When the (10-10) face of YNb2B6 in P6/mmm (4.7-Å-thick slab) is calculated with PBEsol, the computed band-gap energy is 0.00 eV.
When the (0 0 1) face of Ti6C2O in P4_2/mnm (9.2-Å-thick slab) is calculated with rMS-RPBEl, the computed band-gap energy is 0.00 eV.
When the (001) surface of PtCu8 in I4/mmm (3.6 Å film) is calculated with HSE06, the computed band-gap energy is 0.00 eV.
When the (1 0 0) face of CeS2 in P4/nmm (4.0-Å-thick slab) is calculated with PBEsol, the computed band-gap energy is 1.19 eV.
When Ac2Cu2O5 in C2/m is calculated with HSE06, the computed band-gap energy is 0.00 eV.
We ran HSE06 on the (0 1 0) face of In3GaNAs3 in Cm (10.1-Å-thick slab) and found that its computed band-gap energy is 0.96 eV.
We ran CAM-B3LYP on Ir2P3N in P2_1 and found that its computed band-gap energy is 3.76 eV.
When V3B3C in Cmcm is calculated with r2SCAN, the computed band-gap energy is 0.00 eV.
When TaNbSnTe6 in Cm is calculated with BEEF-vdW, the computed band-gap energy is 0.00 eV.
We ran r2SCAN on the (10-10) face of ZrTi5 in P-62m (8.9-Å-thick slab) and found that its computed band-gap energy is 0.00 eV.
When the (1 1 0) face of CoNiZnGe in F-43m (4.0-Å-thick slab) is calculated with HSE12s, the computed band-gap energy is 0.00 eV.
We ran HSE06 on Zr3Ir2RhIn3 in P-62m and found that its computed band-gap energy is 0.00 eV.
When TeSeO4 in Pmc2_1 is calculated with GW (G0W0 from r2SCAN), the computed band-gap energy is 5.05 eV.
We ran PBEsol on the (001) surface of VW5Mo6 in Immm (13.3 Å film) and found that its computed band-gap energy is 0.00 eV.
Experiment gives Cu2HgSnSe4 (tetragonal, I-42m) a band gap of 0.17 eV. We ran PBEsol on Cu2HgSnSe4 in Amm2 and found that its computed band-gap energy is 0.00 eV.
When the (0001) face of Au2Bi3 in P6_3/mmc (20.0-Å-thick slab) is calculated with rev-vdW-DF2, the computed band-gap energy is 0.00 eV.
When the (10-10) surface of La3RhNi2Sn3 in P-62m (12.8 Å film) is calculated with r2SCAN, the computed band-gap energy is 0.00 eV.
When Sc5TiAs6 in C2/m is calculated with PBEsol, the computed band-gap energy is 0.00 eV.
We ran HSE06 on a slab cut parallel to the (100) plane of La2Pd2Sn (film thickness ~12 Å, plane indexed on the ordered lattice, Lu replacing the outermost La atoms) and found that its computed band-gap energy is 0.00 eV.
We ran LDA on Pd3AuBi2Sb6 in R-3 and found that its computed band-gap energy is 0.00 eV.
When the (100) surface of In2Al3P2As3 in C2 (18.2 Å film) is calculated with r2SCAN+SOC, the computed band-gap energy is 1.46 eV.
We ran HSE06 on the (1 1 0) face of Ba2CaSeO6 in Fm-3m (8.7-Å-thick slab) and found that its computed band-gap energy is 3.21 eV.
We ran mBEEF on Nb3Co2RuSi3 in Amm2 and found that its computed band-gap energy is 0.00 eV.
When HfW3Pd4Si4 in Pm is calculated with optB86b-vdW, the computed band-gap energy is 0.00 eV.